First-principles data

PBEsol run on Cu (space group Fm-3m, no. 225), atomic fluorine adsorbed on the (111) surface, unreconstructed vicinal (557), A-type steps, 12.4 Å terraces, one F per 7.6 Å of step, F in an fcc site at the step, bound to 1 terrace and 2 step-foot Cu atoms (remark: not checked against measurements; on a coarse k-mesh; may be a saddle) finished: relative energy (lowest-energy step site set to zero) = 0.62 eV